YAgZnP₂ (#156) by BEEF-vdW => magnetic moment 0.00 μB per atom
AgMg₂InS₄ (#8) by AMSET (r2SCAN's bands fitted to HSE06's, with spin-orbit coupling) => AMSET-calculated mobility at 300 K for a hole concentration of 10¹⁹ cm⁻³ 10 cm²/Vs, intrinsic hole–polar-phonon scattering rate at 300 K 146.3 per ps, ratio of POP to total scattering rate for holes in the pristine crystal at T = 300 K 82 %
Cr₃Si (#223) by PBEsol with the coupling to phonons => Sommerfeld coefficient 8.23 mJ/(mol K²)
B3 BeTe by DFT (r2SCAN) => E_form -0.47 eV/atom